gas-phase IrF4 fragmenting into IrF3 and atomic fluorine by B2GP-PLYP-D3(BJ)//ωB97X-D3(BJ) (remark: not checked against measurements) → bond dissociation energy at 0 K 3.80 eV
SrIrIn4 in Pmma, r2SCAN-optimized geometry with lattice parameters b < c < a by LAK + Boltzmann transport with a constant mean free path (remark: not checked against measurements) → three-axis average of the transverse orbital MR at a field-mean free path product of 100 T nm 1.5 %, three-axis average of the transverse orbital MR at a field-mean free path product of 1000 T nm 49 %, longitudinal orbital magnetoresistance Δρ/ρ at Bℓ = 100 T nm, averaged over three axes 0.47 %, longitudinal orbital magnetoresistance Δρ/ρ at Bℓ = 1000 T nm, averaged over three axes 8.8 %
Cl/Si(001)-(2×1), neutral Bi atom on Si's site, surface supercell of 2.36 nm² by r2SCAN+rVV10 → average Bi–host bond length for Bi in the sixth atomic layer 2.63 Å, mean length of the Bi atom's bonds to the host (in the ninth atomic layer) 2.63 Å, mean length of the Bi atom's bonds to the host (in the top atomic layer, without that site's Cl) 2.72 Å
gas-phase reaction La(iPr-fmd)3 → La(iPr-fmd)2 + iPr-fmd, iPr-fmd: N,N'-diisopropylformamidinato by PBE0-D3(BJ) (remark: not checked against measurements) → BDE_298 466.4 kJ mol⁻¹, ΔrS(298 K, 1 bar) 230 J/(mol K)
gas-phase dissociative ionization e⁻ + HfCl(OMe) → HfCl⁺ + OCH3 + 2 e⁻ by B2GP-PLYP-D3(BJ)//ωB97X-D3(BJ) (remark: not checked against measurements; the spin-orbit correction may lower a closed shell slightly too much) → thermodynamic energy threshold E_thr at 0 K 12.48 eV
ruthenium (Ru) in P63/mmc, (0001) cleavage through a layer of substitutional Be on Ru sites, Be areal density 3.95 nm⁻², i.e. 1 per 4 in-plane primitive cells, uncharged cell, interlayer spacing 2.13 Å at the cut by r2SCAN (remark: not checked against measurements) → relaxed W_sep (total for the two surfaces) 5.23 J/m²
BaAg2Sn2 in I4/mmm, relaxed using the r2SCAN functional by r2SCAN with spin–orbit coupling + Boltzmann transport with a constant mean free path (remark: the same calculation in r2SCAN missed its lab check) → apparent carrier concentration from the magnitude of the mean Hall coefficient at 295 K 13.4 ×10²² cm⁻³, μH(295 K) per nm of mean free path 0.275 cm²/Vs
surface reaction CH3CH2CH3(a) → CH3CH2CH2(a) + H(a) on the Si termination of HfSi(210) (unit cell axes b < c < a) by harmonic transition-state theory on rev-vdW-DF2 (remark: this method missed its lab check on barriers) → log10(kf/s⁻¹) at 200 °C 2.3, log10(kf/s⁻¹) at 300 °C 4.0, log10(kf/s⁻¹) at 400 °C 5.2, log10 of the backward rate constant in site⁻¹ s⁻¹ at 300 °C and unit coverages 9.0, log10 of the reaction probability per gas-surface collision at 300 °C -7.6
interstitial H near the interface of Al2O3 on Al0.25Ga0.75N(0001), 3.8 Å into the amorphous Al2O3 from interface 1, the Ga face, (0001), of Al0.25Ga0.75N against Al2O3, bonded to 1 O at charge +1, bonded to 2 Al at charge -1 by r2SCAN (remark: one site in one model; a metastable level in HSE06; the same calculation in HSE06 missed its lab check) → ε(0/-1) − E_VBM, Al0.25Ga0.75N 0.93 eV
dissociation of adsorbed CH3CH2C into CH3CHC* and H* on Al-terminated θ-CuAl2(001) by RPBE//rev-vdW-DF2 (remark: the surface itself rearranges) → reaction barrier measured from the adsorbed reactant 1.27 eV
gas-phase reaction MnCp(C2Me2)(CO)2 → MnCp(CO)2 + butyne, C2Me2: 2-butyne, butyne: 2-butyne by a collision-limit estimate on ωB97M(2)//PBE0-D3(BJ) (remark: not checked against measurements; far from the other functionals; a ground state's spin is unsure) → upper limit of log10 k∞ (k∞ in s⁻¹) at 200 °C -4.7, upper limit of log10 k∞ (k∞ in s⁻¹) at 300 °C -0.4, upper limit of log10 k∞ (k∞ in s⁻¹) at 400 °C 2.6
aluminum arsenide (AlAs) in F-43m, interstitial Frank partial, b = 1/3⟨111⟩, line direction ⟨110⟩, stacking fault on (111), lowest-energy core structure found, dislocation dipole array with core separation 19 Å by r2SCAN (remark: not checked against measurements) → pre-logarithmic factor of the dislocation elastic energy 0.333 eV/Å, ΔV/L, averaged over the Al and As cores 1.4 Å³/Å
clean NiAl(110), Br atom (bonded to Al and 2 Ni of the surface; one of 2 alike) of reacted Br2 (split into 2 × Br (on Al and Ni)), surface coverage 1.08 nm⁻² by r2SCAN ΔSCF on r2SCAN+rVV10 geometries (remark: not checked against measurements; other products may be lower) → Br 3d5/2 binding energy plus the adsorbate-free surface's work function, minus the same level's binding energy for Br bonded to Br in gas-phase Br2 -3.38 eV, initial-state term of ΔEB(Br 3d5/2) relative to Br bonded to Br in gaseous Br2 (adsorbate-free work function φ added to the surface EB) -0.05 eV, final-state relaxation contribution to the Br 3d5/2 chemical shift referenced to Br bonded to Br in the free Br2 molecule with the pre-adsorption surface work function added -3.33 eV
monoclinic (P21/c) Hf0.5Zr0.5O2 with La on 6.25% of the cation sites, Al on 6.25% of the cation sites and compensating vacancies on 3.12% of the O sites, stress-free, one quasi-random Hf14Zr14La2Al2O62 cell by PBEsol (remark: not checked against measurements) → calculated energy band gap (counting any defect levels) 3.85 eV
polar orthorhombic (Pca21) ZrO2 with Al on 3.12% of the cation sites, Sc on 3.12% of the cation sites and compensating vacancies on 1.56% of the O sites, stress-free, one quasi-random Zr30AlScO63 cell, lowest unconstrained path found for polarization reversal in 32 formula units by r2SCAN (remark: not checked against measurements) → transition-state energy for polarization switching, relative to the initial polar state 28.2 meV per formula unit
otherwise Cl-covered Ge(001)-2×1, reaction SiH2Cl2(g) → SiH2Cl* + Cl* (dissociative adsorption) at the two atoms of one dimer (bare Ge and bare Ge), 2.56 nm² cell by transition-state theory on RPBE//r2SCAN+rVV10 (remark: r2SCAN+rVV10 missed its lab check on barriers) → base-10 logarithm of the per-site rate (s⁻¹, per free site) of barrier crossing from the gas at 1 Torr and 300 °C -6.0, base-10 logarithm of the per-site rate (s⁻¹, per free site) of barrier crossing from the gas at 1 Torr and 400 °C -4.9, base-10 logarithm of the per-site rate (s⁻¹, per free site) of barrier crossing from the gas at 1 Torr and 500 °C -4.1
Zn-site-doped ZnO (P63mc, [Sn]/([Sn]+[Zn]) = 2.78%, N_Sn = 1.2×10²¹ cm⁻³), periodic charge-neutral doping, pristine r2SCAN lattice constants, SOC not included by LAK on r2SCAN geometries (remark: not checked against measurements; the conduction band edge is ill-defined) → dopant-induced shift of the lowest CBM sublevel -0.463 eV, fraction of conduction-band-edge spectral weight in the lowest of the split levels 79 %, energy shift on doping of the second-lowest component of the split conduction band minimum 1.155 eV, Bloch spectral weight of the next-to-lowest level of the split CB edge 20 %
amorphous mixed oxide of indium, gallium and zinc in the atomic proportions 5:1:3, Ga atom (bonded to 4 O; 3.81 Å from the defect) at an O vacancy (charge +2; the missing O was bonded to 3 In and 1 Zn; nearest metals In at 2.3 Å, In at 2.3 Å, Zn at 2.6 Å, In at 2.6 Å and In at 3.7 Å) by r2SCAN (remark: not checked against measurements; a learned potential made the glass; without the cell's charged background, about 0.2 eV higher per unit of positive charge; with the core hole its sign may differ) → initial-state Ga 1s binding energy relative to the average for gallium in the defect-free film 0.31 eV, initial-state gallium 1s core-electron binding energy minus that of the same atom without the defect 0.00 eV
reaction CH2NH2* → CHNH2* + H* on Si-terminated ZrSi2(021) (axes c < a < b) by harmonic transition-state theory on r2SCAN+rVV10//rev-vdW-DF2 (remark: the same calculation in rev-vdW-DF2 missed its lab check on barriers) → log10(kf/s⁻¹) at 200 °C 0.0, log10(kf/s⁻¹) at 300 °C 2.2, log10(kf/s⁻¹) at 400 °C 3.8, log10 of the backward rate constant in site⁻¹ s⁻¹ at 300 °C and unit coverages 3.3
F-transfer step from adsorbed CF3 to the Rh(211) surface, CF3* → CF2* + F* by harmonic transition-state theory on optB88-vdW//rev-vdW-DF2 (remark: the same calculation in rev-vdW-DF2 missed its lab check on barriers) → log10(kf/s⁻¹) at 200 °C 10.9, log10(kf/s⁻¹) at 300 °C 11.2, log10(kf/s⁻¹) at 400 °C 11.5, log10 of the backward rate constant in site⁻¹ s⁻¹ at 300 °C and unit coverages 3.8
TiH(CH3)Cl2* + H* → Ti(CH3)Cl2* + H2* on Al-terminated Al3Ti(110) by harmonic transition-state theory on r2SCAN+rVV10//rev-vdW-DF2 (remark: the same calculation in rev-vdW-DF2 missed its lab check on barriers; the saddle is only one stage's, and another may be higher; DFT didn't follow the whole path) → log10 of the forward reaction rate per site in s⁻¹ at unit coverages and 200 °C 3.3, log10 of the forward reaction rate per site in s⁻¹ at unit coverages and 300 °C 5.0, log10 of the forward reaction rate per site in s⁻¹ at unit coverages and 400 °C 6.3
SiO2 on fully relaxed (001) Si0.25Ge0.75, Si atom (bonded to 3 O at 1.61 to 1.63 Å and 1 Ge at 2.40 Å; 0.8 Å into the amorphous SiO2 from the interface) in a stack by HSE06 (remark: one small model of the interface; the alloy is an ordered stand-in) → q_IAO(Si) in the ground state 1.49 e
an extra Be atom in hydrogenated amorphous silicon carbonitride (SiCN:H) with 39% H, Fermi level at mid-gap by r2SCAN+rVV10 on r2SCAN geometries (remark: not checked against measurements; the glass is a bond-switching model; no lower charge was tried) → lowest-energy charge state 0.00 e
H interstitial in an amorphous Ga-Zn mixed oxide (Ga:Zn = 1:5 by moles of metal), defect charge -1, hydroxyl bridging Ga and Zn via its O, with bonds of 1.92 and 2.01 Å respectively, H to next O 1.79 Å by r2SCAN (remark: a learned potential made the glass; this method's wavenumbers just missed their lab check) → harmonic ν(O-H) 3315 1/cm, r(O–H) 0.985 Å, Bader charge of H 0.61 e
intermediate minimum on the potential energy surface for the gas-phase ligand exchange GaF3 + AlCl3 → GaClF2 + AlCl2F, singlet spin state, old bonds retained alongside the new by ωB97X-D3(BJ) → r(Al–F) for the bond made in the reaction 1.78 Å, Mayer bond order of the Al–F bond formed in the reaction 0.69
Pca2_1 HfO2 (101) slab in vacuum (8 cation layers), P ∥ c, 3 × (O → NH) per face, 36 Å² cell by r2SCAN+rVV10 (remark: not checked against measurements; it may have no barrier to the lower form; only metastable) → mean cation q_Bader (cation layer 1 from the +P face) 2.47 e, mean cation q_Bader (cation layer 2 from the +P face) 2.58 e, mean cation q_Bader (cation layer 3 from the +P face) 2.64 e, mean cation q_Bader (cation layer 4 from the +P face) 2.66 e, mean cation q_Bader (cation layer 5 from the +P face) 2.66 e, mean cation q_Bader (cation layer 6 from the +P face) 2.66 e
interstitial H in amorphous In-Si oxide (In:Si = 5:1), charge +1, as a hydroxyl whose O is bonded to In at 2.18 Å, In at 2.26 Å, In at 2.50 Å, with the next O 1.69 Å from H by r2SCAN (remark: a learned potential made the glass; this method's wavenumbers just missed their lab check) → harmonic ν(O-H) 3170 1/cm, r(O–H) 0.991 Å, Bader charge of H 0.59 e
solid Ru(C6H4N)(C5H5) (C6H4N has SMILES [N-]=C=C1C=CC=C1), molecular crystal, space group P212121, 4 formula units per primitive cell, hypothetical packing copied from the Fe analogue by rev-vdW-DF2 (remark: this method missed its lab check on differences between like compounds; melting and decomposition are ignored; this method overstates metal-organics' vapor pressures, on average over tenfold; this functional's sublimation energies depend on the pseudopotentials) → log10 vapour pressure (Pa) at 25 °C -1.7, log10 vapour pressure (Pa) at 50 °C -0.4, log10 vapour pressure (Pa) at 100 °C 1.8, log10 vapour pressure (Pa) at 150 °C 3.4, temperature at which the vapour pressure of the solid reaches 1 Torr 383 K
aluminum nitride (AlN), phosphorus incorporated on the aluminum sublattice, direction-averaged, q = +2, n_def = 1e20 cm⁻³, carrier-phonon scattering not included by r2SCAN + T-matrix and Boltzmann transport (remark: this method missed its lab check on dopants that give free carriers; the defect's scattering is probably a little low) → κph at T = 200 K 481 W/mK, κph at T = 400 K 180 W/mK, κph at T = 600 K 113 W/mK
amorphous InGaZnO4 of low density (5.24 g/cm³), Zn atom (bonded to 4 O; 2.58 Å from the defect) at interstitial H (charge -1; as a hydroxyl; nearest metals In at 2.4 Å, In at 2.5 Å, Zn at 2.6 Å, Zn at 2.8 Å and Ga at 3.1 Å) by LAK on r2SCAN geometries (remark: such values missed their lab check; a learned potential made the glass; metals trap two of the electrons, and in HSE06 such forms are almost never as stable as charge +1; includes a lasting rearrangement of the glass; the sign means little, as η is near 1) → ⁶⁷Zn C_Q -28.1 MHz
amorphous InGaO_x (In/Ga = 1/2), O atom (bonded to 2 In and 2 Ga at 1.90 to 2.23 Å), quenched structure 1, no defects by r2SCAN (remark: such values missed their lab check; a learned potential made the glass) → C_Q(¹⁷O) -2.90 MHz, EFG asymmetry parameter η 0.79
a single Ni adatom on Ni(111) under 1.5% of biaxial compression by r2SCAN+rVV10 (remark: not checked against measurements) → hopping diffusion barrier E_hop along the lowest-barrier direction 0.096 eV